Relaxed structures from a DFT study of these cases:
- an N vacancy with added 2 H near the interface of Al2SiO5 on GaN(0001)
- an N vacancy near the interface of Al2SiO5 on GaN(0001)

They can include metastable forms and reference structures, such as a clean host or a free molecule. Learned potentials proposed many of the starting structures, and made any amorphous part.

A periodic cell (Al30Ga75H6N74O76Si15, charge +3), relaxed in r2SCAN:
276
Lattice="11.4785 0 0 -0.4415 11.47 0 0.5053 -0.5656 23.5528" pbc="T T T"
N 3.588 0.922 0.038
N 7.24 8.605 0.046
N 0.996 10.135 0.041
N 0.472 1.665 0.069
N 2.697 3.961 0.086
N 8.074 5.551 0.076
N 10.282 7.844 0.059
N 9.382 10.869 0.078
Ga 8.461 0.72 0.494
Ga 5.384 1.491 0.491
Ga 7.573 3.734 0.543
Ga 3.636 7.531 0.529
Ga 10.687 3.006 0.643
Ga 4.507 4.518 0.568
Ga 1.415 5.293 0.618
Ga 9.877 6.003 0.597
Ga 6.699 6.826 0.618
Ga 0.583 8.328 0.645
Ga 5.851 9.83 0.555
Ga 2.815 10.554 0.587
Ga 2.245 2.192 0.687
Ga 8.94 9.078 0.716
Ga -0.332 11.376 0.708
N 8.47 0.681 2.483
N 5.393 1.439 2.491
N 7.597 3.735 2.515
N 4.507 4.495 2.548
N 3.612 7.552 2.533
N 5.845 9.872 2.528
N 2.291 2.186 2.628
N 10.684 2.974 2.596
N 1.421 5.29 2.579
N 9.823 6.032 2.566
N 6.721 6.804 2.582
N 0.558 8.325 2.586
N 8.945 9.094 2.64
N 2.754 10.613 2.569
N -0.351 11.372 2.634
Ga 6.718 0.174 3.147
Ga 5.833 3.231 3.135
Ga 3.642 0.918 3.182
Ga 0.515 1.692 3.227
Ga 8.905 2.461 3.16
Ga 2.747 4.001 3.166
Ga 11.137 4.761 3.198
Ga 8.044 5.521 3.164
Ga 4.944 6.284 3.153
Ga 1.879 7.056 3.216
Ga 10.27 7.807 3.215
Ga 7.155 8.585 3.187
Ga 4.081 9.326 3.15
Ga 0.992 10.104 3.212
Ga 9.347 10.89 3.211
N 6.724 0.162 5.127
N 8.913 2.45 5.133
N 5.833 3.232 5.111
N 2.737 3.993 5.145
N 8.041 5.515 5.135
N 4.942 6.279 5.128
N 4.072 9.328 5.135
N 3.624 0.922 5.209
N 0.519 1.681 5.194
N 11.136 4.744 5.158
N 1.861 7.054 5.177
N 10.259 7.818 5.176
N 7.149 8.585 5.152
N 0.972 10.106 5.18
N 9.362 10.88 5.172
Ga 5.432 1.458 5.703
Ga 2.271 2.234 5.734
Ga 7.597 3.733 5.744
Ga 4.507 4.504 5.743
Ga 6.704 6.791 5.742
Ga 2.74 10.562 5.745
Ga 11.563 -0.105 5.814
Ga 8.483 0.676 5.778
Ga 10.67 2.968 5.77
Ga 1.417 5.268 5.77
Ga 9.809 6.023 5.751
Ga 3.636 7.546 5.776
Ga 0.542 8.324 5.806
Ga 8.914 9.088 5.77
Ga 5.825 9.848 5.768
N 8.481 0.667 7.747
N 5.402 1.461 7.711
N 10.684 2.95 7.742
N 7.588 3.716 7.717
N 4.495 4.495 7.715
N 1.419 5.257 7.734
N 9.82 6.016 7.706
N 6.694 6.788 7.707
N 3.629 7.545 7.741
N 8.91 9.085 7.736
N 5.804 9.851 7.743
N 11.562 -0.115 7.808
N 2.276 2.215 7.797
N 0.558 8.348 7.78
N 2.736 10.586 7.792
Ga 3.628 0.923 7.934
Ga 6.708 0.163 8.32
Ga 5.818 3.253 8.341
Ga 11.135 4.739 8.333
Ga 8.039 5.523 8.277
Ga 10.248 7.809 8.312
Ga 7.142 8.564 8.345
Ga 0.492 1.672 8.383
Ga 8.917 2.454 8.356
Ga 2.75 4.028 8.37
Ga 4.944 6.267 8.366
Ga 1.87 7.036 8.363
Ga 4.066 9.296 8.414
Ga 9.334 10.845 8.409
Ga 0.974 10.116 8.457
N 8.048 5.531 10.21
N 10.251 7.793 10.248
N 6.659 0.19 10.258
N 8.922 2.455 10.332
N 5.794 3.248 10.311
N 11.141 4.717 10.296
N 4.948 6.211 10.336
N 1.862 7.021 10.31
N 7.116 8.559 10.299
N 0.513 1.657 10.392
N 2.737 4.026 10.371
N 4.058 9.22 10.385
N 9.298 10.838 10.405
N 0.96 10.134 10.519
H 3.606 1.245 10.802
Ga 7.607 3.795 10.846
Ga 9.804 6.021 10.806
Ga 2.22 2.291 10.862
Ga 6.713 6.766 10.882
Ga 0.487 8.236 10.91
Ga 5.821 9.84 10.931
Ga 8.434 0.68 10.969
Ga 5.563 1.506 11.009
Ga 10.653 2.992 10.989
Ga 1.365 5.297 10.977
Ga 8.882 8.994 11
Ga 11.459 -0.098 11.085
Ga 4.505 4.499 11.068
Ga 3.628 7.382 11.094
Ga 2.67 10.045 11.347
H 9.035 8.646 12.474
O 9.785 5.768 12.647
O 5.998 10.41 12.608
O 7.603 3.849 12.697
O 6.813 6.403 12.672
O 0.926 8.138 12.697
O 8.375 1.062 12.839
O 5.556 1.81 12.833
O 2.089 2.498 12.829
O 11.073 0.328 12.938
O 10.974 3.131 12.905
H 1.908 3.468 12.909
O 1.127 5.287 12.914
O 3.513 6.88 12.85
O 4.191 4.084 12.957
O 3.362 9.979 12.986
Al 7.222 2.286 13.45
Al 8.207 5.469 13.48
Al 0.411 1.774 13.628
Al 3.992 2.247 13.638
Al 10.948 4.808 13.59
Al 2.136 6.506 13.829
Al 9.47 0.114 13.92
O 8.118 10.035 14.008
O 3.311 0.767 14.137
Si 0.524 8.739 14.149
Si 6.426 10.068 14.096
Al 6.32 7.016 14.292
Si 2.82 10.666 14.345
O 1.26 10.154 14.392
Si 4.297 4.707 14.507
O 10.468 8.744 14.454
O 8.088 6.976 14.643
O 5.894 8.632 14.577
O 9.111 4.468 14.68
O 5.582 5.544 14.863
Al 8.815 8.574 14.879
O 1.202 7.507 15.044
O 7.181 2.49 15.107
O 2.964 5.443 15.139
O 6.483 -0.273 15.154
O 0.839 1.791 15.238
O 4.097 3.172 15.176
O 9.768 0.788 15.447
O 11.31 5.268 15.352
O 3.525 10.368 15.812
Si 9.85 4.764 16.058
Al 0.161 6.775 16.446
O 8.623 9.266 16.407
Al 1.085 0.862 16.617
Si 6.718 2.473 16.604
Al 5.669 -0.325 16.682
O 5.336 1.564 16.831
Al 3.647 2.479 16.887
O 10.145 3.375 16.872
O 9.655 6.12 16.937
O 0.788 10.614 16.864
Al 9.517 1.341 17.037
O 1.841 3.525 17.091
Al 2.82 5.096 17.063
O 2.742 1.004 17.25
O 6.688 3.932 17.236
O 11.17 8.188 17.34
Al 2.676 10.663 17.391
O 7.793 1.593 17.522
O 1.494 6.226 17.46
O 3.906 6.636 17.701
O 6.713 6.81 17.704
Al 0.265 3.259 17.77
O 4.095 3.962 17.779
Si 8.156 9.713 17.834
O 6.547 10.16 17.754
O 11.337 1.404 17.908
Si 0.404 9.446 17.951
O 9.395 -0.268 18.218
Al 8.423 6.737 18.237
O 2.041 9.087 18.178
O 4.232 10.836 18.198
Si 5.341 6.937 18.524
Al 2.45 7.377 18.488
Al 5.657 4.141 18.625
O 8.453 8.454 18.813
O 11.315 4.133 19.203
Al 5.454 10.093 19.23
O 11.252 10.194 19.196
Al 10.759 0.144 19.285
O 8.809 5.309 19.27
O 4.965 8.341 19.258
Al 7.555 1.726 19.401
O 9.175 2.544 19.426
O 6.214 2.818 19.628
O 5.427 5.636 19.56
Si 9.745 4.094 19.68
O 7.104 0.074 19.959
O 2.067 6.983 20.07
O 10.679 0.9 20.921
O 5.352 10.038 21.09
O 1.736 -0.37 21.296
O 7.67 1.971 21.342
O 1.417 2.567 21.298
O 10.1 3.811 21.304
O 2.336 4.725 21.3
O 9.387 7.299 21.291
O 6.352 7.516 21.349
O 8.051 9.861 21.343
O 4.614 2.599 21.409
O 2.936 9.064 21.361
Si 6.24 2.93 21.521
O 6.688 4.475 21.496
Al 5.677 5.888 21.514
O 0.283 6.022 21.47
Si 2.425 6.352 21.503
O 4.056 6.689 21.506
Al 4.609 8.45 21.544
O 0.232 8.649 21.451
Si 6.764 10.804 21.485
Al 9.438 2.137 21.561
Al 0.459 4.232 21.552
Al 7.936 8.142 21.697
Al 0.836 0.994 21.766
Al 3.054 3.201 21.786
Si 1.519 9.595 21.812
Si 10.873 7.314 21.851
H 4.041 0.357 22.57
H 8.542 4.998 22.608
H 9.891 10.225 22.611
N 7.182 -0.343 23.26
N 9.466 1.929 23.446
N 6.316 2.688 23.421
N 2.316 6.519 23.372
N 11.692 4.166 23.506
N 5.478 5.718 23.532
N 4.628 8.739 23.506

A periodic cell (Al30Ga75H6N74O76Si15, charge +1), relaxed in r2SCAN:
276
Lattice="11.4785 0 0 -0.4415 11.47 0 0.5053 -0.5656 23.5528" pbc="T T T"
N 3.595 0.931 0.024
N 7.244 8.619 0.04
N 1.002 10.143 0.032
N 0.476 1.668 0.052
N 2.704 3.97 0.078
N 8.082 5.563 0.069
N 10.288 7.853 0.057
N 9.39 10.879 0.074
Ga 8.466 0.729 0.498
Ga 5.391 1.504 0.49
Ga 7.578 3.745 0.542
Ga 3.646 7.543 0.539
Ga 10.695 3.008 0.642
Ga 4.516 4.527 0.57
Ga 1.423 5.301 0.62
Ga 9.884 6.013 0.602
Ga 6.705 6.838 0.618
Ga 5.853 9.842 0.561
Ga 2.823 10.562 0.586
Ga 2.251 2.199 0.68
Ga 0.59 8.34 0.65
Ga 8.944 9.088 0.718
Ga -0.322 11.384 0.713
N 8.481 0.695 2.48
N 5.406 1.457 2.474
N 7.609 3.752 2.509
N 4.519 4.513 2.543
N 3.623 7.575 2.535
N 5.851 9.89 2.529
N 2.3 2.202 2.608
N 10.7 2.987 2.588
N 1.434 5.307 2.573
N 9.836 6.049 2.563
N 6.731 6.822 2.576
N 0.571 8.345 2.587
N 8.955 9.109 2.636
N 2.765 10.629 2.551
N -0.335 11.384 2.632
Ga 5.843 3.244 3.146
Ga 6.723 0.195 3.161
Ga 3.653 0.934 3.184
Ga 0.536 1.706 3.239
Ga 8.92 2.477 3.162
Ga 2.759 4.011 3.176
Ga 11.152 4.776 3.204
Ga 8.055 5.539 3.169
Ga 4.954 6.304 3.163
Ga 1.892 7.073 3.228
Ga 10.284 7.826 3.224
Ga 7.163 8.605 3.199
Ga 4.084 9.354 3.178
Ga 1.017 10.125 3.236
Ga 9.361 10.905 3.22
N 6.729 0.191 5.128
N 8.936 2.472 5.123
N 5.846 3.252 5.108
N 2.753 4.008 5.137
N 8.058 5.542 5.13
N 4.953 6.315 5.128
N 3.642 0.948 5.151
N 0.547 1.699 5.19
N 11.155 4.766 5.154
N 1.879 7.076 5.178
N 10.28 7.842 5.176
N 7.162 8.61 5.155
N 4.071 9.374 5.152
N 1.008 10.134 5.194
N 9.378 10.899 5.17
Ga 5.407 1.476 5.745
Ga 7.615 3.752 5.742
Ga 4.519 4.532 5.745
Ga 11.586 -0.086 5.828
Ga 8.493 0.698 5.778
Ga 2.319 2.23 5.775
Ga 10.699 2.984 5.773
Ga 1.441 5.285 5.781
Ga 9.829 6.046 5.761
Ga 6.718 6.816 5.756
Ga 3.649 7.59 5.797
Ga 0.567 8.354 5.824
Ga 8.931 9.108 5.787
Ga 5.832 9.876 5.786
Ga 2.767 10.648 5.836
N 8.504 0.691 7.734
N 5.412 1.5 7.698
N 10.713 2.973 7.734
N 7.628 3.749 7.7
N 4.512 4.54 7.702
N 1.443 5.288 7.736
N 9.845 6.041 7.707
N 6.714 6.814 7.713
N 8.93 9.099 7.747
N 5.815 9.877 7.75
N 11.582 -0.101 7.804
N 2.304 2.245 7.751
N 3.646 7.598 7.753
N 0.578 8.369 7.783
N 2.759 10.683 7.843
Ga 6.72 0.203 8.311
Ga 5.848 3.295 8.316
Ga 11.161 4.761 8.339
Ga 8.064 5.55 8.289
Ga 10.276 7.827 8.346
Ga 3.674 1.019 8.397
Ga 0.539 1.692 8.372
Ga 8.948 2.476 8.351
Ga 2.77 4.037 8.373
Ga 4.952 6.307 8.382
Ga 1.894 7.066 8.383
Ga 7.152 8.595 8.362
Ga 9.355 10.87 8.412
Ga 4.058 9.362 8.46
Ga 1.005 10.135 8.502
N 6.661 0.239 10.24
N 8.076 5.551 10.219
N 8.983 2.473 10.319
N 5.849 3.322 10.265
N 11.175 4.728 10.3
N 4.95 6.267 10.34
N 1.894 7.022 10.323
N 10.273 7.781 10.283
N 7.124 8.586 10.314
N 0.61 1.641 10.365
N 2.771 3.982 10.362
N 4.033 9.31 10.429
N 9.3 10.859 10.394
N 0.946 10.075 10.521
Ga 2.494 2.061 10.675
Ga 5.368 1.542 10.793
Ga 7.638 3.796 10.828
Ga 9.827 6.012 10.839
Ga 8.423 0.71 10.941
Ga 10.751 2.966 10.948
Ga 1.439 5.266 10.935
Ga 6.724 6.781 10.883
Ga 0.533 8.239 10.939
Ga 5.817 9.896 10.92
Ga 11.496 -0.109 11.041
Ga 4.523 4.526 11.044
Ga 8.903 9.014 10.997
Ga 3.641 7.477 11.12
Ga 2.709 10.3 11.444
H 3.023 0.406 11.691
H 9.055 8.681 12.479
O 5.967 10.419 12.616
O 5.472 1.784 12.682
O 7.584 3.814 12.674
O 9.784 5.673 12.692
O 6.814 6.37 12.666
O 8.353 1.064 12.813
O 2.19 2.401 12.785
H 2.05 3.372 12.77
O 0.913 8.06 12.759
O 11.076 0.33 12.904
O 11.056 3.12 12.884
O 4.199 4.093 12.925
O 1.203 5.308 12.874
O 3.56 6.883 12.854
O 3.329 9.753 13.109
Al 7.119 2.244 13.357
Al 0.507 1.741 13.549
Al 11.092 4.802 13.497
Al 8.178 5.412 13.499
Al 3.968 2.169 13.599
Al 2.14 6.578 13.789
Al 9.468 0.141 13.881
O 8.1 10.061 14.008
Si 6.405 10.065 14.093
Si 0.508 8.727 14.185
O 3.409 0.682 14.255
Al 6.309 6.999 14.271
O 1.24 10.144 14.446
Si 2.842 10.572 14.393
Si 4.274 4.697 14.463
O 10.451 8.75 14.487
O 8.081 6.99 14.624
O 5.905 8.617 14.573
O 8.783 4.435 14.845
O 5.553 5.538 14.857
Al 8.783 8.589 14.858
O 7.008 2.391 15.024
O 4.055 3.153 15.132
O 2.947 5.446 15.114
O 1.164 7.479 15.085
O 6.437 -0.314 15.18
O 0.842 1.727 15.186
O 11.197 5.22 15.267
O 9.742 0.771 15.436
O 3.507 10.279 15.899
Si 9.76 4.734 16.026
Al 0.083 6.737 16.446
O 8.591 9.244 16.409
Si 6.649 2.434 16.546
Al 1.053 0.81 16.575
Al 5.595 -0.365 16.684
O 5.275 1.529 16.841
Al 3.596 2.453 16.831
O 10.118 3.347 16.841
O 9.683 6.098 16.942
O 0.751 10.576 16.901
Al 9.487 1.365 17.001
O 1.808 3.504 17.015
Al 2.79 5.077 16.996
O 6.623 3.892 17.185
O 2.693 0.98 17.253
O 1.451 6.182 17.439
O 11.144 8.145 17.394
Al 2.635 10.642 17.44
O 7.757 1.595 17.479
Al 0.244 3.236 17.712
O 3.876 6.633 17.697
O 6.697 6.79 17.712
O 4.042 3.938 17.752
Si 8.124 9.708 17.829
O 6.511 10.143 17.765
O 11.315 1.385 17.875
Si 0.364 9.416 17.988
O 9.354 -0.269 18.213
Al 8.418 6.735 18.224
O 2 9.061 18.227
O 4.192 10.832 18.25
Si 5.316 6.921 18.52
Al 2.397 7.335 18.47
Al 5.612 4.117 18.583
O 8.429 8.449 18.814
O 11.307 4.114 19.147
Al 5.434 10.082 19.237
O 11.2 10.183 19.218
Al 10.728 0.152 19.257
O 8.808 5.302 19.258
O 4.963 8.323 19.274
Al 7.541 1.728 19.363
O 9.165 2.535 19.388
O 5.397 5.608 19.545
O 6.213 2.831 19.616
Si 9.749 4.08 19.645
O 7.088 0.086 19.957
O 2.06 6.962 20.07
O 10.677 0.905 20.903
O 5.355 10.035 21.093
O 1.741 -0.373 21.282
O 7.675 1.982 21.324
O 1.421 2.568 21.292
O 10.112 3.796 21.271
O 2.33 4.729 21.308
O 9.387 7.314 21.289
O 6.36 7.51 21.341
O 8.05 9.871 21.332
O 4.619 2.616 21.398
O 0.243 8.642 21.445
O 2.938 9.053 21.355
Si 6.249 2.941 21.504
O 6.705 4.484 21.488
Al 5.683 5.885 21.504
O 0.253 6.011 21.459
Si 2.439 6.353 21.504
O 4.065 6.685 21.498
Al 4.615 8.445 21.535
Si 6.762 10.815 21.478
Al 9.438 2.134 21.554
Al 0.457 4.232 21.562
Al 0.835 0.992 21.749
Al 7.936 8.154 21.691
Al 3.056 3.206 21.783
Si 10.873 7.315 21.849
Si 1.525 9.593 21.807
H 4.052 0.364 22.556
H 8.549 5.011 22.601
H 9.899 10.236 22.608
N 7.187 -0.332 23.252
N 9.471 1.937 23.438
N 6.323 2.699 23.408
N 2.321 6.528 23.366
N 11.696 4.171 23.505
N 5.484 5.727 23.525
N 4.635 8.745 23.495

A periodic cell (Al30Ga75H6N74O76Si15, charge +3), relaxed in r2SCAN:
276
Lattice="11.4785 0 0 -0.4415 11.47 0 0.5053 -0.5656 23.5528" pbc="T T T"
N 3.583 0.909 0.032
N 0.453 1.649 0.042
N 0.99 10.131 0.027
N 2.678 3.949 0.075
N 8.05 5.544 0.091
N 10.266 7.839 0.057
N 7.228 8.582 0.084
N 9.371 10.856 0.09
Ga 8.459 0.717 0.508
Ga 5.38 1.474 0.491
Ga 7.557 3.722 0.544
Ga 3.623 7.519 0.529
Ga 10.672 3 0.622
Ga 4.486 4.504 0.571
Ga 1.397 5.286 0.607
Ga 9.86 5.994 0.594
Ga 6.673 6.806 0.643
Ga 0.572 8.322 0.637
Ga 5.842 9.822 0.572
Ga 2.805 10.544 0.586
Ga 2.229 2.179 0.669
Ga 8.931 9.069 0.736
Ga -0.342 11.367 0.703
N 8.451 0.68 2.495
N 5.379 1.433 2.49
N 7.577 3.734 2.521
N 3.594 7.551 2.537
N 5.827 9.87 2.543
N 2.273 2.183 2.611
N 10.664 2.976 2.583
N 4.488 4.494 2.552
N 1.401 5.291 2.573
N 9.801 6.033 2.567
N 6.697 6.801 2.605
N 0.537 8.324 2.583
N 2.737 10.609 2.566
N -0.369 11.369 2.632
N 8.924 9.091 2.657
Ga 5.812 3.226 3.14
Ga 6.697 0.173 3.162
Ga 3.623 0.918 3.176
Ga 0.499 1.697 3.212
Ga 8.888 2.462 3.161
Ga 2.725 3.998 3.159
Ga 11.116 4.764 3.194
Ga 8.026 5.519 3.175
Ga 4.92 6.282 3.169
Ga 1.86 7.055 3.218
Ga 10.25 7.804 3.219
Ga 7.133 8.584 3.208
Ga 4.061 9.325 3.161
Ga 0.976 10.102 3.214
Ga 9.326 10.89 3.217
N 6.69 0.163 5.148
N 8.888 2.457 5.136
N 5.807 3.234 5.119
N 2.714 4.001 5.136
N 4.915 6.292 5.146
N 4.047 9.338 5.147
N 3.603 0.93 5.186
N 0.499 1.7 5.173
N 11.107 4.762 5.159
N 8.018 5.526 5.153
N 1.837 7.063 5.185
N 10.226 7.824 5.183
N 7.121 8.594 5.181
N 0.95 10.109 5.185
N 9.326 10.886 5.18
Ga 5.394 1.462 5.725
Ga 2.258 2.237 5.728
Ga 7.57 3.74 5.748
Ga 4.48 4.511 5.745
Ga 11.537 -0.084 5.783
Ga 8.446 0.687 5.784
Ga 10.649 2.981 5.759
Ga 1.395 5.271 5.769
Ga 9.783 6.037 5.773
Ga 6.678 6.798 5.762
Ga 3.61 7.563 5.795
Ga 0.506 8.325 5.807
Ga 8.889 9.094 5.784
Ga 5.79 9.852 5.801
Ga 2.722 10.585 5.755
N 5.372 1.468 7.735
N 10.656 2.979 7.726
N 7.563 3.735 7.72
N 4.471 4.513 7.715
N 1.395 5.265 7.733
N 9.789 6.047 7.749
N 6.668 6.803 7.735
N 11.521 -0.073 7.755
N 8.429 0.686 7.763
N 2.26 2.237 7.758
N 3.598 7.575 7.769
N 0.494 8.342 7.785
N 8.876 9.1 7.776
N 5.756 9.848 7.799
N 2.707 10.611 7.788
Ga 3.594 0.946 8.028
Ga 0.484 1.707 8.35
Ga 8.898 2.48 8.346
Ga 5.791 3.273 8.348
Ga 11.112 4.757 8.34
Ga 8.005 5.531 8.304
Ga 6.664 0.162 8.36
Ga 2.73 4.033 8.374
Ga 4.911 6.28 8.383
Ga 1.834 7.048 8.352
Ga 10.2 7.828 8.37
Ga 7.106 8.572 8.375
Ga 0.92 10.139 8.396
Ga 9.315 10.888 8.369
Ga 3.997 9.325 8.484
N 8.015 5.531 10.24
N 6.6 0.173 10.331
N 0.521 1.703 10.324
N 8.922 2.483 10.321
N 5.783 3.277 10.311
N 11.121 4.749 10.303
N 4.919 6.241 10.344
N 1.816 7.044 10.294
N 0.846 10.128 10.332
H 3.718 1.361 10.411
N 2.733 4.049 10.366
N 10.157 7.831 10.444
N 7.098 8.575 10.371
N 9.278 10.905 10.374
N 3.947 9.274 10.511
Ga 8.39 0.727 10.908
Ga 5.405 1.524 10.93
Ga 2.199 2.339 10.938
Ga 7.575 3.78 10.857
Ga 1.374 5.311 10.945
Ga 9.757 5.993 10.864
Ga 6.678 6.753 10.927
Ga 0.479 8.299 10.852
Ga 8.836 9.137 10.931
Ga 11.492 -0.054 10.989
Ga 10.671 2.996 10.98
Ga 5.737 9.841 10.974
Ga 4.489 4.52 11.103
Ga 3.579 7.419 11.09
Ga 2.472 10.152 11.42
H 3.019 -0.003 12.171
O 1.267 8.705 12.518
O 7.559 3.723 12.706
O 9.745 5.612 12.692
O 6.79 6.315 12.699
O 6.221 9.826 12.748
O 11.181 0.368 12.84
O 8.311 0.952 12.778
O 5.444 1.667 12.791
O 2.253 2.116 12.758
O 1.158 5.479 12.841
O 3.586 6.894 12.831
O 11.123 3.134 12.874
O 4.213 4.047 12.962
H 7.582 9.873 13.022
O 8.627 9.807 13.182
Al 7.126 2.143 13.412
Al 11.12 4.818 13.479
Al 8.154 5.324 13.508
Al 0.638 1.764 13.559
Al 3.873 2.11 13.634
Al 9.59 0.105 13.717
O 3.812 9.856 13.663
Al 2.332 6.375 13.868
Si 0.713 8.761 14.059
Si 5.389 9.736 14.145
O 10.63 8.557 14.182
Al 6.351 6.907 14.361
Si 4.411 4.574 14.52
O 3.443 0.74 14.602
O 8.126 7.034 14.555
Al 8.956 8.568 14.611
O 1.366 10.127 14.601
Si 2.894 10.648 14.743
O 5.564 8.313 14.835
O 8.783 4.453 14.892
O 5.727 5.361 14.873
O 1.305 7.44 14.865
O 7.164 2.275 15.074
O 5.822 10.926 15.118
O 0.858 1.725 15.222
O 4.182 3.067 15.169
O 3.082 5.348 15.157
O 11.224 5.258 15.223
O 9.719 0.729 15.284
Si 9.813 4.757 16.029
O 8.514 9.503 15.964
O 3.521 10.301 16.213
Al 0.148 6.793 16.322
Si 6.818 2.404 16.591
Al 1.231 1.043 16.714
Al 5.216 11.056 16.766
Al 9.594 1.275 16.889
O 5.467 1.463 16.885
Al 3.894 2.379 16.862
O 10.14 3.395 16.872
O 9.753 6.14 16.917
O 11.25 8.344 17.026
O 1.693 3.581 17.122
Al 2.777 5.031 17.066
O 0.892 10.792 17.052
O 6.688 3.862 17.2
O 1.478 6.272 17.362
O 2.844 1.118 17.462
O 7.921 1.596 17.52
Si 8.196 9.732 17.511
O 4.094 3.911 17.736
O 3.887 6.603 17.723
O 6.707 6.741 17.658
O 6.58 10.14 17.679
Al 2.707 10.761 17.74
O 11.318 1.437 17.916
Al 11.652 3.305 17.855
Si 0.409 9.487 17.909
O 9.473 -0.318 17.991
Al 8.433 6.707 18.127
O 2.006 9.094 18.289
O 8.581 8.455 18.41
O 4.319 10.905 18.43
Si 5.346 6.899 18.5
Al 2.424 7.367 18.462
Al 5.665 4.104 18.598
Al 10.722 0.093 19.222
O 8.773 5.33 19.236
O 5.06 8.321 19.229
O 11.143 10.089 19.177
O 11.268 4.161 19.311
Al 5.592 10.052 19.258
Al 7.56 1.697 19.395
O 9.128 2.581 19.528
O 5.435 5.598 19.541
O 6.201 2.771 19.604
Si 9.68 4.134 19.747
O 7.252 -0.002 19.936
O 2.061 6.945 20.044
O 10.641 0.872 20.87
O 5.416 10.016 21.104
O 1.716 -0.385 21.251
O 1.381 2.554 21.284
O 2.322 4.709 21.29
O 9.381 7.286 21.273
O 2.947 9.068 21.347
O 7.611 1.902 21.361
O 4.59 2.577 21.401
O 10.028 3.851 21.368
O 6.358 7.482 21.362
O 0.236 8.635 21.447
O 8.089 9.797 21.37
Al 9.397 2.135 21.529
Si 6.213 2.894 21.526
Al 0.427 4.228 21.519
O 6.673 4.437 21.485
Al 5.666 5.859 21.502
O 0.283 6.023 21.473
Si 2.416 6.335 21.487
O 4.051 6.682 21.488
Si 6.826 10.778 21.502
Al 4.617 8.444 21.555
Al 0.798 0.972 21.731
Al 3.026 3.181 21.774
Si 10.866 7.311 21.848
Al 7.932 8.094 21.757
Si 1.521 9.587 21.794
H 4.043 0.343 22.563
H 8.518 4.989 22.624
H 9.866 10.205 22.624
N 7.197 -0.364 23.273
N 9.449 1.918 23.429
N 6.295 2.675 23.428
N 2.309 6.512 23.363
N 11.677 4.162 23.495
N 5.462 5.701 23.529
N 4.623 8.728 23.51
